Computed values

Formula  Symmetry  System  Theory  Remark  Electron affinity [eV]
Ga8As7P  F-43m  (110) surface, ending in Ga4As4 over Ga4As3P, from the bulk band edges  DFT-r2SCAN  -  4.0
Ca5Si2O8(CO3)  P21/c  (100) surface, ending in 2 O over Ca, from the bulk band edges  DFT-r2SCAN  -  2.1
monoclinic Ni3Se4O10Cl2 (0 1 0)  C2/m, #12  terminated by a half layer of NiCl2 over 3 O, from the bulk band edges  r²SCAN+U  -  3.6
chalcopyrite ZnSnAs2 (1 0 1)  -  terminated by a half layer of As over Zn, from the bulk band edges  DFT-HSE06  -  4.1
simmonsite (Na2LiAlF6)  -  (0 1 0) surface plane, terminated by F over F, from the bulk band edges  DFT-r2SCAN  -  1.2
Ba3W2O9  R-3c  (10-11) surface, ending in O (out of BaO2) over BaO (out of BaO2) and O, from the bulk band edges  DFT-r2SCAN  -  2.6
wurtz-kesterite Ag2FeSiS4 (0 1 0)  -  terminated by S over AgFeS, from the bulk band edges  DFT-r2SCAN  -  4.7
Sr3NF3  Pm-3m  (110) surface, ending in half a plane of Sr2F2 over SrNF, from the bulk band edges  DFT-r2SCAN  The ionisation energy lies outside the usual range, so it may be wrong  -0.1
NaMg(SO4)F  C2/c  (110) surface, ending in O over NaSO, from the bulk band edges  DFT-HSE06  -  1.5
Ba2ZnTeO6  Fm-3m  (110) surface, ending in 2 O over Ba2ZnTeO2, from the bulk band edges  DFT-HSE06  -  4.7
orthorhombic SrCaSn (0 0 1)  Pnma, #62  terminated by Sr over Sn, from the bulk band edges  DFT-r2SCAN  -  2.0
stibnite Sb2S3 (2 0 1)  -  terminated by a half layer of S over S (out of SbS), Sb (out of SbS), Sb and S, from the bulk band edges  r²SCAN+rVV10  -  4.4
trigonal CaMg2N2 (0001)  P-3m1, #164  terminated by Mg over N, from the bulk band edges  DFT-r2SCAN  -  0.4
triclinic Hf7TiO16 (1 1 1)  P-1, #2  terminated by 4 O over 4 O and 4 O, from the bulk band edges  DFT-r2SCAN  -  3.9
trigonal LaPdSbO6 (10-10)  P-31c, #163  terminated by a half layer of La2O4 over PdSb, from the bulk band edges  DFT-r2SCAN  -  3.9
orthorhombic MgZnSe2 (0 1 0)  Pmn2_1, #31  terminated by ZnSe over ZnSe, from the bulk band edges  r²SCAN+rVV10  -  3.9